First-principles data

NiCl* on Ni/Si-terminated NiSi(111) precovered with 3.5 N(CH₃)₂/nm², slab cell with a surface area of 1.16 nm² | r²SCAN+rVV10//rev-vdW-DF2 (remark: the same calculation in rev-vdW-DF2 missed its lab check on clean surfaces) | formation energy relative to Ni(s), HCl(g) and H₂(g): -1.60 eV | ΔΔE_ads vs. clean surface (positive = weaker binding): 0.45 eV
CH₃CH₂CH₂ adsorbate on Al/Cu-terminated θ-phase CuAl₂(101) | RPBE//rev-vdW-DF2 (remark: the same calculation in rev-vdW-DF2 missed its lab check) | reaction energy of formation from gaseous CH₄ and gaseous H₂: 2.32 eV
Hf(HBr)N adsorbed on the Hf/N-terminated HfN(100) surface | optB88-vdW//rev-vdW-DF2 (remark: the same calculation in rev-vdW-DF2 missed its lab check) | formation energy taking Hf(s), HBr(g), NH₃(g) and H₂(g) as the reference states: -0.35 eV
interstitial O in amorphous In-Ga-O with an In/Ga atomic ratio of 1/5, site hosting a peroxo group at defect charge 0, each O bound to two Ga (1.97, 2.01 Å for one and 1.92, 2.02 Å for the other), Fermi level at the bottom of the conduction band, with respect to 1/2 O₂ | HSE06 (remark: a learned potential made the glass; not checked against measurements, and a related check on crystals missed; one site in one model; includes a lasting rearrangement of the glass) | energy required to form the defect in charge state -2: -1.93 eV